Calculated properties

Crystal & Space group & System & Functional & Remark & Result & experiment \\
\hline
orthorhombic SiSe2 & Ibam & +3% biaxial strain in the (100) plane & DFT (LDA) & doubtful: it relaxed to a cell whose proportions differ from the given one's by over 8% & softest optical mode frequency at q = 0 (negative if unstable) 57.06 cm-1 & - \\
wurtzite CuI & P63mc & - & DFT-r2SCAN & - & softest optical mode frequency at q = 0 (negative if unstable) 36.58 cm-1 & - \\
wurtzite zinc(II) selenide & - & +0.75% biaxial strain in the (0001) plane & DFT-PBEsol & - & softest optical mode frequency at q = 0 (negative if unstable) 52.56 cm-1 & - \\
cubic BTO & Pm$\bar{3}$m, no. 221 & -2.4% biaxial strain in the (001) plane & DFT-PBEsol & - & softest optical mode frequency at q = 0 (negative if unstable) -235.1 cm-1 & - \\
hexagonal TiTaSi$_2$ & P$\bar{6}$m2, no. 187 & +2.4% uniaxial strain along [001], other dimensions held & DFT-PBEsol & - & softest optical mode frequency at q = 0 (negative if unstable) 132.8 cm-1 & - \\
Tl3BrI2 & P4/mmm & - & DFT (LDA) & - & softest optical mode frequency at q = 0 (negative if unstable) 17.13 cm-1 & - \\
CdI2-type tin(IV) selenide & - & +1% biaxial strain in the (0001) plane & PBEsol+D3(BJ) & - & softest optical mode frequency at q = 0 (negative if unstable) 136.1 cm-1 & - \\
rutile (titania) & - & - & revPBE & - & softest optical mode frequency at q = 0 (negative if unstable) -140.4 cm-1; average electronic part of the relative permittivity 7.818; static refractive index n(0) averaged over directions 2.796 & electronic permittivity = 7.37 (rutile, weighted mean over directions), refractive index = 2.903 (rutile, at 589 nm, higher of two principal indices) \\
hexagonal MoWS$_4$ & P$\bar{6}$m2, no. 187 & +2% biaxial strain in the (0001) plane, other dimensions held & PET-MAD-S 1.6+D3(BJ) (machine-learned potential) & - & softest optical mode frequency at q = 0 (negative if unstable) 25.55 cm-1 & - \\
trigonal GeSi$_2$ & P3m1, no. 156 & -2.4% biaxial strain in the (11-20) plane & Tersoff (force field) & - & softest optical mode frequency at q = 0 (negative if unstable) 101.8 cm-1 & - \\
trigonal AuCo$_3$In$_4$ & P3m1, no. 156 & - & MACE-MPA-0 (machine-learned potential) & - & softest optical mode frequency at q = 0 (negative if unstable) 22.14 cm-1 & - \\
orthorhombic Ta$_5$NbC$_6$ & Cmmm, no. 65 & - & MACE-MPA-0 (machine-learned potential) & - & softest optical mode frequency at q = 0 (negative if unstable) 114.0 cm-1 & - \\
monoclinic YLuTa$_2$O$_8$ & P2, no. 3 & - & MACE-MPA-0 (machine-learned potential) & - & softest optical mode frequency at q = 0 (negative if unstable) 56.45 cm-1 & - \\
rhombohedral K$_2$CdSe$_2$O$_6$ & R$\bar{3}$m, no. 166 & +1% biaxial strain in the (0001) plane & DFT-PBE & - & softest optical mode frequency at q = 0 (negative if unstable) -36.14 cm-1; average electronic part of the relative permittivity 3.145; static refractive index n(0) averaged over directions 1.773; birefringence n$_∥$ − n$_⊥$ relative to the optic axis -0.222 & - \\
tetragonal Al$_5$P$_2$As$_3$ & I$\bar{4}$m2, no. 119 & -1% uniaxial strain along [100] & DFT-PBEsol & - & softest optical mode frequency at q = 0 (negative if unstable) 73.43 cm-1; average electronic part of the relative permittivity 9.022; static refractive index n(0) averaged over directions 3.004 & - \\
tetragonal Sr$_2$HfPbO$_6$ & P4/mmm, no. 123 & - & DFT-PBE & - & softest optical mode frequency at q = 0 (negative if unstable) -82.67 cm-1 & - \\
α-quartz SiO2 & P3121 & at 20 GPa & DFT-PBE & - & softest optical mode frequency at q = 0 (negative if unstable) 166.5 cm-1 & - \\
SnSi5 & P3m1 & +3.6% shear strain between [0001] and [11-20] & GFN1-xTB (tight binding) & - & softest optical mode frequency at q = 0 (negative if unstable) 50.83 cm-1 & - \\
rhombohedral NiCu$_4$Al$_2$ & R3m, no. 160 & - & EAM (force field) & doubtful: it relaxed to a cell whose proportions differ from the given one's by over 8% & softest optical mode frequency at q = 0 (negative if unstable) 31.72 cm-1 & - \\
rhombohedral CdZnSe$_2$ & R3m, no. 160 & +1% biaxial strain in the (0001) plane & Stillinger-Weber (force field) & - & softest optical mode frequency at q = 0 (negative if unstable) 72.73 cm-1 & - \\
AgCuIn4 & I422 & +1% uniaxial strain along [001] & DFT-PBEsol & - & softest optical mode frequency at q = 0 (negative if unstable) 63.05 cm-1 & - \\
rock-salt TiN & Fm-3m & -0.5% uniaxial strain along [110] & DFT-PBEsol & - & softest optical mode frequency at q = 0 (negative if unstable) 533.9 cm-1 & - \\
rhombohedral Y$_6$ScAlN$_8$ & R$\bar{3}$m, no. 166 & - & PET-OMAD-S (machine-learned potential) & - & softest optical mode frequency at q = 0 (negative if unstable) 58.29 cm-1 & - \\
cubic Pb$_2$Ge & Fm$\bar{3}$m, no. 225 & - & PET-MAD-S 1.6 (machine-learned potential) & - & softest optical mode frequency at q = 0 (negative if unstable) 59.56 cm-1 & - \\